First-principles data

crystal	symmetry	case	theory	remark	result
TiGeBi	P4/nmm	-	r2SCAN	-	volume 20 Å³/atom
ordered ScHf$_{0.75}$Zr$_{0.25}$Fe$_{4}$	R3m	-	r2SCAN	-	volume 15 Å³/atom
VGd$_{4}$O$_{4}$Se$_{3}$	P2/m	-	r2SCAN	-	magnetic moment 0.0 μB/atom
LuGeSe$_{3}$	P2$_{1}$/c	-	r2SCAN+D4	-	formation energy -1.1 eV/atom
Hf$_{2}$Zr$_{2}$C$_{3}$ (hafnium zirconium carbide)	C2/m	-	r2SCAN	-	density 9.35 g/cm³; energy above competing phases 20 meV/atom; cohesive energy 7.65 eV/atom; states at Fermi level 0.32 per eV per atom
ThNi2Ir3	P6/mmm	(21-31) surface, no spin	r2SCAN	-	surface energy 2.4 J/m2
AsSe$_{2}$	C2	-	r2SCAN+rVV10	-	shear modulus 9 GPa; Young's modulus 24 GPa
TiNi$_{7}$Y$_{7}$LiF$_{40}$	P1	-	r2SCAN+U	-	formation energy -3.5 eV/atom
RuSrLiNaSi	P4/nmm	-	r2SCAN	-	density 3.07 g/cm³; energy above competing phases 50 meV/atom; cohesive energy 3.42 eV/atom; states at Fermi level 0.49 per eV per atom
Ta$_{6}$PdSb (tantalum palladium antimonide)	Cmcm	-	PBEsol	-	volume 19 Å³/atom
Li6Ba8Mg2NF23	Immm	(110) surface	r2SCAN	about 1.3 eV more on a face of like energy	semilocal electron affinity -0.04 eV; semilocal ionisation energy 2.94 eV
BiTeS	C2/m	-	r2SCAN+rVV10	-	volume 30 Å³/atom
Nb$_{2}$In$_{2}$C (niobium indium carbide)	P6$_{3}$/mmc	-	r2SCAN	-	density 7.99 g/cm³; cohesive energy 5.48 eV/atom; states at Fermi level 0.417 per eV per atom
Li2MgSnSe4	P21	(203) surface	r2SCAN+rVV10	-	surface energy 0.5 J/m2
LiMg4RhF12	P21	(310) surface	r2SCAN	-	length of the adsorbed CO's bond 1.130 Å
MgNiCrO$_{4}$ (magnesium nickel chromium oxide)	P4$_{1}$22	-	r2SCAN+U	-	bulk modulus 177 GPa
CaHf$_{2}$B$_{6}$ (calcium hafnium boride)	P6/mmm	-	r2SCAN	-	bulk modulus 200 GPa
SbTe2	C2/m	-	r2SCAN+D4	-	mean surface energy of the equilibrium shape 0.25 J/m²; share of the equilibrium shape on its main form of face 29 %; flatness of the equilibrium shape 1.09; elongation of the equilibrium shape 1.09; sphericity of the equilibrium shape 0.92; formation energy of a 5 nm particle 0.002 eV per atom
V$_{3}$AuC$_{2}$ (vanadium gold carbide)	P$\bar{3}$m1	(0001) face	r2SCAN	-	surface energy 0.8 J/m2
Ir$_{2}$Si (iridium silicide)	P$\bar{6}$2m	nonmagnetic calculation	r2SCAN	-	formation energy -0.3 eV/atom
Cd$_{8}$K$_{16}$OTe$_{15}$	Pmn2$_{1}$	-	r2SCAN+rVV10	-	magnetic moment 0.0 μB/atom
diniobium carbide	P$\bar{3}$m1	-	r2SCAN+rVV10	-	magnetic moment 0.0 μB/atom
Ca$_{3}$LaHf$_{4}$O$_{12}$ (calcium lanthanum hafnium oxide)	Pm	(101) face	r2SCAN	-	surface energy 1.1 J/m2
Rb$_{3}$Ac$_{2}$AuS$_{4}$ (rubidium actinium gold sulfide)	P2/m	-	r2SCAN	-	formation energy -1.8 eV/atom
InScAgLiO$_{4}$	P2$_{1}$/m	-	r2SCAN	-	formation energy -2.2 eV/atom
MgNa$_{3}$P$_{2}$O$_{6}$N	C222$_{1}$	-	HSE06	-	computed band gap 5.6 eV
NiCo$_{4}$Te$_{10}$ (nickel cobalt telluride)	C2/m	-	r2SCAN	-	bulk modulus 43 GPa
skutterudite CoAs3	Im-3	-	r2SCAN+rVV10	-	magnetic moment 0.0 μB/atom
Ag11ScRuO4(PO4)3	P1	-	r2SCAN	-	formation energy -1.2 eV/atom
InNb$_{5}$Te$_{3}$ (indium niobium telluride)	Cm	(20$\bar{1}$) face	r2SCAN+rVV10	-	surface energy 0.9 J/m2
sulvanite VCu$_{3}$S$_{4}$	P$\bar{4}$3m	-	r2SCAN	-	electronic permittivity by r2SCAN 6.83
cubic Laves phase Mo$_{2}$Hf(311)	-	-	r2SCAN	-	surface energy 2.8 J/m2